First-principles data

When HInO2 (space group Pmn21, #31) is calculated with r²SCAN (remark: without LO-TO splitting), the highest Γ-point phonon frequency is 2665 cm^-1.